At the PBEsol level, CaTaFe4 [F-43m, No. 216] shows a crystallographic density Dx of 8.927 g/cm^3, a mean nearest-neighbour (NN) spacing of 2.578 Å, a unit-cell parameter a of 6.915 Å and an average distance from the Ta site to its 16 nearest neighbors of 2.898 Å.
According to PBE, CoAl7 [Cmmm, No. 65] has a crystallographic density Dx of 3.393 g/cm^3, a mean nearest-neighbour (NN) spacing of 2.604 Å, a unit-cell parameter a of 7.672 Å, a unit-cell edge length b of 11.16 Å, a cell parameter along the c axis of 2.832 Å and an average distance from the Co site to its 12 nearest neighbors of 2.675 Å.
According to PBEsol, AuNi2Sn [P-6m2] has a crystallographic density Dx of 11.15 g/cm^3, a mean nearest-neighbour (NN) spacing of 2.513 Å, a unit-cell parameter a of 3.883 Å, a cell parameter along the c axis of 4.941 Å and an average distance from the Ni site to its 8 nearest neighbors of 2.537 Å.
According to PBE, Na2AuAgZn2 [P-6m2, No. 187] has a crystallographic density Dx of 6.701 g/cm^3, a mean nearest-neighbour (NN) spacing of 2.835 Å, a unit-cell parameter a of 4.691 Å, a cell parameter along the c axis of 6.262 Å and an average distance from the Na site to its 14 nearest neighbors of 3.129 Å.
At the PBEsol level, ReCoNiAl [P4mm] shows a crystallographic density Dx of 11.56 g/cm^3, a mean nearest-neighbour (NN) spacing of 2.488 Å, a unit-cell parameter a of 2.658 Å, a cell parameter along the c axis of 6.723 Å and an average distance from the Re site to its 14 nearest neighbors of 2.709 Å.
At the PBEsol level, ordered Mg0.2Hg0.8S [I-4m2, No. 119] shows a crystallographic density Dx of 6.589 g/cm^3, a mean nearest-neighbour (NN) spacing of 2.519 Å, a unit-cell parameter a of 4.147 Å, a cell parameter along the c axis of 28.92 Å and an average distance from the S site to its 4 nearest neighbors of 2.529 Å.
At the PBEsol level, K3Ta2NbS9 [P4/mmm, No. 123] shows a crystallographic density Dx of 4.279 g/cm^3, a mean nearest-neighbour (NN) spacing of 2.601 Å, a unit-cell parameter a of 4.810 Å, a cell parameter along the c axis of 14.44 Å and an average distance from the S site to its 2 nearest neighbors of 2.405 Å.
At the PBE level, NaFeF3 [Cmcm, No. 63] ((110)-layered antiferromagnetic order) shows a crystallographic density Dx of 3.647 g/cm^3 and a mean nearest-neighbour (NN) spacing of 2.138 Å.
According to PBEsol, CdAl2O4 [R3m, No. 160] has a crystallographic density Dx of 5.009 g/cm^3, a mean nearest-neighbour (NN) spacing of 1.908 Å, a unit-cell parameter a of 5.698 Å, a cell parameter along the c axis of 16.30 Å and an Al-site bond distance averaged over the first neighbor shell of 1.902 Å.
At the PBEsol level, ordered Mg0.5Cd0.5S0.75Se0.25 [P3m1, No. 156] shows a crystallographic density Dx of 3.803 g/cm^3, a mean nearest-neighbour (NN) spacing of 2.498 Å, a unit-cell parameter a of 4.116 Å, a cell parameter along the c axis of 13.35 Å and an average distance from the Cd site to its 4 nearest neighbors of 2.548 Å.
At the PBEsol level, Ag2NiSn [F-43m, No. 216] (uniaxial [001] strain of -0.5%) shows a crystallographic density Dx of 10.17 g/cm^3, a mean nearest-neighbour (NN) spacing of 2.752 Å, a d_min(Sn–first shell) of 2.752 Å, a maximum first-shell Sn–neighbour separation r_max of 2.752 Å and an average transverse strain of 0.234 %.
At the PBE level, NdGdV2O6 [P4/mmm, No. 123] shows a crystallographic density Dx of 7.263 g/cm^3, a mean nearest-neighbour (NN) spacing of 2.078 Å, a unit-cell parameter a of 3.852 Å, a cell parameter along the c axis of 7.694 Å and an average distance from the Nd site to its 12 nearest neighbors of 2.744 Å.